Simulation summary

formula & case & functional & remark & lower limit of log10 of the uptake rate on H-terminated Si(110) over that on SiO2 (400 °C) & lower limit of log10 of the uptake rate on H-terminated Si(110) over that on SiO2 (500 °C) & lower limit of log10 of the uptake rate on H-terminated Si(110) over that on SiO2 (600 °C) & upper limit of log10 of the uptake rate on H-terminated Si(110) over that on SiO2 (400 °C) & upper limit of log10 of the uptake rate on H-terminated Si(110) over that on SiO2 (500 °C) & upper limit of log10 of the uptake rate on H-terminated Si(110) over that on SiO2 (600 °C) \\
\hline
Si(110), with one H on each top Si atom versus amorphous SiO2 with 4.1 OH per nm² & initial uptake of BCl3 with no inhibitor, precursor at 10 Pa & transition-state theory on rev-vdW-DF2//r2SCAN+rVV10 (no better than guessing on published processes) & this method missed its lab check on sticking probabilities; first steps on ideal surfaces, not a film's selectivity; one patch of a glass that a learned potential made; the limits are for a further step that takes 1 s or no time; the slab has a lower form; this approach missed its lab check on selectivity & -14.5 & -12.6 & -11.1 & -8.1 & -7.0 & -6.2 \\